Formula & Symmetry & Case & Method & Remark & Result & experimental value \\
\hline
Hg$_{2}$SSe(101) & I$\bar{4}$2d & top layer half a layer of Hg, then Se & r²SCAN+rVV10 & - & E$_{surf}$ 0.39 J m-2 & - \\
scheelite-type YVO4 & I41/a & Mn on Y's site & HSE06 & - & (4+/+) defect level above the top of the valence band 0.06 eV; (4+/+) defect level below the bottom of the conduction band 4.34 eV; (+/0) defect level above the top of the valence band 0.85 eV; (+/0) defect level below the bottom of the conduction band 3.55 eV; (0/-) defect level above the top of the valence band 1.48 eV; (0/-) defect level below the bottom of the conduction band 2.92 eV & - \\
C$_{3}$Eu$_{4}$I$_{3}$LiN$_{6}$(11$\bar{2}$2) & P6$_{3}$/mmc & top layer half a layer of Eu, then half a layer of I, half a layer of N, half a layer of LiC, half a layer of N, half a layer of I, half a layer of Eu and N & r²SCAN & - & local magnetic moment of the topmost Eu atoms 6.71 μ_B & - \\
B$_{3}$LaNiO$_{7}$(221) & Cmme & top layer 2 O, then B, from the bulk band edges & HSE06 & - & valence band maximum below the vacuum level 7.26 eV & - \\
Br$_{4}$HgTc & P$\bar{1}$ & - & r²SCAN+rVV10 & - & E$_{f}$ -0.49 eV atom⁻¹ & - \\
CuAu-ordered CuInS2 & P-4m2 & (112) surface, ending in S over CuIn, from the bulk band edges & HSE06 & - & conduction band minimum below the vacuum level 4.67 eV & CuInS2 (chalcopyrite, I-42d): electron affinity = 4.04 eV \\
InGeTe3 & R-3 & I on Te's site & HSE06 & - & (+/0) defect level above the top of the valence band 1.15 eV; (+/0) defect level below the bottom of the conduction band 0.00 eV & - \\
Na3AgO2 & Ibam & F on O's site, in the growth that favours it most & r²SCAN with HSE06 band edges & further charges may be stable & defect formation energy at the valence band maximum (q = +1) 0.63 eV; defect formation energy at the valence band maximum (q = -1) 4.37 eV & - \\
ScInO3 & R-3 & Sn on In's site, in the growth that favours it most & r²SCAN with HSE06 band edges & - & E$_{form}$ (E$_{F}$ at midgap) -0.80 eV & - \\
Mn$_{6}$Sn$_{6}$Zr(10$\bar{1}$0) & P6/mmm & top layer half a layer of Sn, then ZrMn$_{2}$Sn$_{2}$ & r²SCAN & - & electron work function 4.34 eV & - \\
BaBiFMg & P4/nmm & $\mathrm{Nd_{Ba}}$ defect, under the most favorable growth conditions for the defect & r²SCAN+rVV10 with HSE06 band edges & - & E$_{form}$ (E$_{F}$ at midgap) 0.43 eV & - \\
CaO$_{6}$Ta$_{2}$(001) & C2/m & top layer half a layer of Ca, then O, from the bulk band edges & r²SCAN & - & valence band maximum below the vacuum level 5.43 eV & - \\
cryolite-type F$_{6}$Na$_{3}$Sc & - & $\mathrm{F_{i}}$ defect & r²SCAN with HSE06 band edges & - & emission linewidth at 300 K for electron capture by the 0 charge state 1.02 eV & - \\
Mg$_{2}$O$_{7}$V$_{2}$ & P$\bar{1}$ & $\mathrm{N_{O}}$ defect, Wyckoff position 2i (0.29, 0.58, 0.04) & HSE06 & further charges may be stable & (3+/+) defect level above the top of the valence band 1.57 eV; (3+/+) defect level below the bottom of the conduction band 2.90 eV; (+/-) defect level above the top of the valence band 2.35 eV; (+/-) defect level below the bottom of the conduction band 2.12 eV & - \\
CaClHO & P6$_{3}$mc & $\mathrm{O_{Cl}}$ defect, under the most favorable growth conditions for the defect & r²SCAN with HSE06 band edges & further charges may be stable & defect formation energy at the valence band maximum (q = 0) 1.75 eV; defect formation energy at the valence band maximum (q = -1) 4.09 eV & - \\
inverse spinel O$_{4}$SnZn$_{2}$(001) & P4$_{1}$22 & top layer half a layer of Zn, then ZnSnO$_{4}$ & r²SCAN & - & occupied surface-state level above the bulk VBM 0.45 eV; tensile surface stress τ averaged over in-plane directions 0.7 N/m & - \\
SrSeO3 & P21/m & (010) surface, ending in O over SrSeO & r²SCAN & - & E$_{surf}$ 0.53 J m-2 & - \\
La$_{6}$MoO$_{12}$ & R$\bar{3}$ & $\mathrm{Mo_{La}}$ defect & r²SCAN with HSE06 band edges & further charges may be stable & (3+/2+) defect level above the top of the valence band 2.85 eV; (3+/2+) defect level below the bottom of the conduction band 0.88 eV; (2+/+) defect level above the top of the valence band 3.03 eV; (2+/+) defect level below the bottom of the conduction band 0.69 eV & - \\
chalcopyrite BeP$_{2}$Sn & - & $\mathrm{V_{P}}^{×}$ defect, phosphorus-rich environment & r²SCAN & - & formation energy before geometry optimization 2.99 eV; change in net magnetic moment 1 μ_B & - \\
Hf$_{3}$O$_{8}$Zr & P$\bar{1}$ & $\mathrm{Nb_{Zr}}$ defect & r²SCAN with HSE06 band edges & - & emission FWHM at 300 K for hole capture in charge state 0 0.60 eV & - \\
HfO$_{2}$ & Pca2$_{1}$ & $\mathrm{Sc_{Hf}}$ defect & r²SCAN with HSE06 band edges & - & (0/-) defect level above the top of the valence band 0.92 eV; (0/-) defect level below the bottom of the conduction band 5.17 eV & - \\
KSi2P3 & C2/c & Ge on P's site, site 8f at 0.13 0.19 0.32, in the growth that favours it most & r²SCAN with HSE06 band edges & - & defect formation energy at the valence band maximum (q = +1) 0.79 eV; defect formation energy at the valence band maximum (q = 0) 1.18 eV; defect formation energy at the valence band maximum (q = -1) 2.16 eV & - \\
CdLi$_{2}$S$_{4}$Si & Pmn2$_{1}$ & $\mathrm{Li_{Si}}$ defect & r²SCAN with HSE06 band edges & - & zero-phonon energy for hole capture at a centre of charge 0 1.99 eV; Franck-Condon shift d$_{FC}$ for capture of a hole by a center of charge 0 1.50 eV; avg. phonon energy (h⁺ capture at q = 0) 17 meV; lower bound to the Huang-Rhys S factor for hole capture at a centre in charge state 0 88.7; classical energy barrier for hole capture by multiphonon emission at charge 0 0.04 eV & - \\
spinel MgS$_{4}$Y$_{2}$ & Fd$\bar{3}$m & $\mathrm{V_{Y}}$ defect, under the most favorable growth conditions for the defect & r²SCAN with HSE06 band edges & further charges may be stable & E$_{form}$ (E$_{F}$ at midgap) 3.45 eV & - \\
α-Al2O3 & R-3c & Hf on Al's site next to interstitial H & r²SCAN & - & metastable (2+/+) defect level above the top of the valence band 4.33 eV; metastable (+/0) defect level above the top of the valence band 2.41 eV & - \\
Ga2GeS & I-42d & (101) surface, ending in half a plane of Ga over S, Ga and Ge, from the bulk band edges & HSE06 & - & valence band maximum below the vacuum level 5.17 eV & - \\
Ba$_{3}$Nb$_{2}$O$_{9}$Zn & P$\bar{3}$m1 & $\mathrm{La_{Ba}}$ defect, 1a position with (x, y, z) = (0, 0, 0) & r²SCAN with HSE06 band edges & further charges may be stable & number of unpaired electrons per defect of charge +1 0.00; number of unpaired electrons per defect of charge 0 1 & - \\
BaH$_{2}$O$_{10}$V$_{2}$Zn$_{3}$ & R$\bar{3}$m & - & r²SCAN with HSE06 band edges & By its imaginary polar vibration the perfect crystal would distort at 0 K, and these numbers are for the undistorted form & n-type pinning energy below the conduction band minimum 1.29 eV & - \\
Mo & Im-3m & dilute Si solute & r²SCAN & it replaces Mo & heat of solution with respect to the pure elemental solute -0.58 eV; solution energy referenced to the solute chemical potential at saturation 0.74 eV; ΔV -3.6 Å³ per solute atom; vacancy–solute binding energy at the most strongly binding neighbor site 0.11 eV & - \\
Rb$_{2}$SnTe$_{5}$(101) & I4/mcm & top layer Te, then RbSn and, on the other side, top layer Te, then RbTe & r²SCAN+rVV10 & - & averaged surface energy E$_{surf}$ 0.40 J m-2; mean direction-averaged surface stress (tensile positive) 0.0 N/m & - \\
Cu$_{2}$O$_{2}$Sr & I4$_{1}$/amd & $\mathrm{La_{Sr}}$ defect & HSE06 & further charges may be stable & (+/-) defect level above the top of the valence band 3.16 eV; (+/-) defect level below the bottom of the conduction band 0.03 eV & - \\
Co$_{3}$Ga$_{2}$Zn(100) & P4/mmm & top layer 3 Co, then ZnGa$_{2}$ & r²SCAN & - & electron work function 4.46 eV & - \\